r²SCAN run on LaNi2Pt3 (space group P6/mmm) (remark: the magnetic order is undecided) finished: magnetic moment per atom = 0.00 μ_B/atom
r²SCAN run on hexagonal Mo2VP3 (space group P-6m2) finished: ρ = 6.62 g/cm^3, decomposition energy (negative if stable) = 18 meV atom⁻¹, atomization energy per atom = 5.11 eV/atom, DOS at the Fermi level = 0.56 per eV per atom
HSE06 run on triclinic NbTaHfO7 (space group P1) finished: calculated bandgap = 3.74 eV
r2SCAN+rVV10 run on monoclinic Ti3GdTe6 (space group C2/m) finished: largest local moment = 7.02 Bohr magnetons, magnetization = 0.00 T, energy change from FM to the most stable non-FM ordering = -1.8 meV per magnetic atom
r²SCAN run on tetragonal Zn2CrBa2As2O2 (space group I4/mmm) finished: mean atomic volume = 19.2 Å^3/atom
harmonic phonons (PBEsol, with r2SCAN's Born charges) run on hexagonal Zn3K2CsAs3 (space group P6_3/mcm), element: K finished: one-dimensional root mean square displacement of potassium atoms at 0 K (PBEsol) = 0.0691 angstrom, one-dimensional root mean square displacement of potassium atoms at 298 K (PBEsol) = 0.157 angstrom
r2SCAN+rVV10 run on Rb2CrF6 (space group P-3m1) (remark: the magnetic order is undecided) finished: magnetic moment per atom = 0.22 μ_B/atom
HSE06 run on rhombohedral MoSrBa2O6 (space group R3) finished: calculated bandgap = 3.99 eV